Task: estimate the PBE result for CuNiSe2S2 [P2/m] (remark: doubtful: it includes the strain energy of another functional's geometry).
Answer: ΔE_f -0.1 eV atom⁻¹

Q: What does PBEsol give for the neutral N interstitial (N_{i}) in bcc Fe [Im-3m] (32-atom supercell)?
A: The largest displacement of a host atom is 0.330 Å.

Task: estimate the r²SCAN+D3(BJ)-ATM result for substitutional In on the Mg site (In_{Mg}) (site 3 of 5) in ZnMg5O6 [Amm2] (1 in every 20 substituted).
Answer: theoretical maximum gap around the Fermi energy 2.261 eV and theoretical HOMO-LUMO gap 0.000 eV

Q: What does PET-OMat-S (machine-learned potential) give for the neutral As self-interstitial (As_{i}) in AlGa3PAs3 [Amm2] (relative to the pure elements, supercell of 32 atoms)?
A: The ΔE_f is 3.2 eV.

Task: estimate the PBEsol result for substitutional Sn on the Hf site (Sn_{Hf}) in TiHf2N3 [I4/mmm] (1 in every 10 substituted).
Answer: average DOS within approximately ±0.4 eV of the Fermi level 0.353 states/eV per atom

Q: What does PBE give for NiCoHfY(010) surface [Pmc2_1] (10.3 Å slab)?
A: The work function is 3.0 eV.

Task: estimate the PBEsol result for 4H-SiC(10-10) surface [P6_3mc] (H-terminated 8.0 Å slab).
Answer: ionization energy 4.9 eV

Task: estimate the MACE-MPA-0 (machine-learned potential) result for MoGeSi [I4mm] (remark: without LO-TO splitting).
Answer: highest Γ-point phonon frequency 317 1/cm

Q: What does PBEsol give for V2N(110) surface [I4_1/amd] (7.0 Å slab)?
A: The average DOS within approximately ±0.2 eV of the Fermi level is 0.947 states/eV per atom.

Task: estimate the PBEsol result for substitutional Au on the Pd site (Au_{Pd}) (8-fold site) in Pd5Ca [P6/mmm] (1 in every 30 substituted).
Answer: cell parameter a 5.257 Å, length of lattice vector c 4.404 Å, average bond length at the dopant site (8 nearest neighbors) 2.686 Å and relative variation of the volume per atom 0.509 %

In the lab, Ta2O5 (phase not stated) shows an electron affinity of 3.3 eV.
Q: What does PBEsol give for the (010) surface of Ta2O5 [Pmmn] (19.5 Å film)?
A: The E_vac − E_CBM is 4.8 eV.

Q: What does r2SCAN give for substitutional C on the N site (C_{N}) (site 1 of 3) in Ti2Hf3N5 [C2/m] (1 in every 15 substituted) (remark: doubtful: it includes the strain energy of another functional's geometry)?
A: The substitution energy E_sub is 1.2 eV.

Q: What does PET-MAD-S 1.6 (machine-learned potential) give for a neutral missing Al atom (V_{Al}) in fluorite-type CuAl2 (supercell of 24 atoms, under aluminum-rich conditions)?
A: The ΔE_f is 2.2 eV.

Q: What does LDA give for L10 CuNi(110) surface (10.5 Å slab) (remark: doubtful)?
A: The average DOS within approximately ±0.2 eV of the Fermi level is 1.378 states/eV per atom.

Experimentally, ZnTe (phase not stated) has an ionisation energy of 5.76 eV (photothreshold).
Q: What does HSEsol give for the (11-20) surface of wurtzite ZnTe [P63mc] (8.7 Å film)?
A: The ionization energy is 6.0 eV.

Task: estimate the LDA result for Ni2AsI [P-6m2].
Answer: volume per atom 17 Å^3/atom